Simulation summary

## La in place of Hf paired with a vacancy of O at the 180° domain wall on (100) in polar orthorhombic (Pca21) HfO2, with the tetragonal pattern kept and the polar layers in register, charge +1, defect at (0, 0, 0) and (0.25, -0.25, -0.25) of the non-polar parent's cell, 3-fold O site, one defect per 51 Å² of wall, wall moving with oxygen staying in its cation tetrahedron
r2SCAN+rVV10 results
remark: not checked against measurements; the wall slides freely from some places; the fixed cell favours places midway through a step; depends on the cell's width; uncorrected for its images' field, which can attract the wall
ΔE_barrier for the DW to pass the defect, overall, easier direction: 0.491 eV
overall activation energy for the domain wall to cross the defect, harder direction: 1.447 eV

## Y in place of Hf at the 180° domain wall on (010) in polar orthorhombic (Pca21) HfO2, with the tetragonal pattern kept and the polar layers in register, charge -1, defect at (0, 0, 0) of the non-polar parent's cell, one defect per 53 Å² of wall, wall moving with oxygen staying in its cation tetrahedron
r2SCAN on r2SCAN+rVV10 geometries results
remark: not checked against measurements; a well on the path isn't counted; uncorrected for its images' field, which can attract the wall
ΔE_barrier for the DW to pass the defect, overall, easier direction: 0.425 eV
overall activation energy for the domain wall to cross the defect, harder direction: 0.448 eV

## Mg_Al–Hf_Al defect pair at the (10-10) 180° domain wall in wurtzite AlN, zigzag inversion domain boundary (IDB*), charge state q = 0, defect at fractional coordinates (0.333, 0.667, 0) and (-0.333, 0.333, -0.5) of the non-polar parent cell, one defect per 93 Å² of wall, planar wall motion
PBEsol on r2SCAN+rVV10 geometries results
remark: not checked against measurements
ΔE_barrier for the DW to pass the defect, overall, easier direction: 2.921 eV
overall activation energy for the domain wall to cross the defect, harder direction: 3.015 eV
domain-wall motion barrier without the defect, for the same wall area: 2.868 eV

## B in place of Al paired with Sc in place of Al at the 180° domain wall on (11-20) in wurtzite AlN, the armchair inversion boundary, charge 0, defect at (0.333, 0.667, 0) and (-0.667, -0.333, 0) of the non-polar parent's cell, one defect per 107 Å² of wall, wall moving held flat
r2SCAN on r2SCAN+rVV10 geometries results
remark: not checked against measurements
ΔE_barrier for the DW to pass the defect, overall, easier direction: 2.304 eV
overall activation energy for the domain wall to cross the defect, harder direction: 2.304 eV
domain-wall motion barrier without the defect, for the same wall area: 2.048 eV

## Y_Hf–V_O pair at the 180° domain wall lying in the (010) plane of the polar o-phase (Pca2₁) of Hf0.5Zr0.5O2, with tetragonal displacements inverted across the wall and no slip of the polar layers, giving local Pbca order, alternating cation planes normal to c, defect associate of charge +1 occupying (0, 0, 0) and (-0.25, -0.25, -0.25) in reduced coordinates of the nonpolar parent, 3-fold oxygen site, 53 Å² of wall per associate, wall motion taking oxygen across the cation plane
LDA on r2SCAN+rVV10 geometries results
remark: not checked against measurements; a lower path may be missing; a well on the path isn't counted; uncorrected for its images' field, which can attract the wall
ΔE_barrier for the DW to pass the defect, overall, easier direction: 0.838 eV
overall activation energy for the domain wall to cross the defect, harder direction: 1.588 eV

## La in place of Zr paired with a vacancy of O at the 180° domain wall on (100) in polar orthorhombic (Pca21) ZrO2, with the tetragonal pattern reversed and the polar layers in register, charge +1, defect at (0, 0, 0) and (0.25, -0.25, -0.25) of the non-polar parent's cell, 3-fold O site, one defect per 51 Å² of wall, wall moving with oxygen crossing the cation plane
r2SCAN+rVV10 results
remark: not checked against measurements; the wall slides freely from some places; uncorrected for its images' field, which can attract the wall
ΔE_barrier for the DW to pass the defect, overall, easier direction: 0.964 eV
overall activation energy for the domain wall to cross the defect, harder direction: 1.225 eV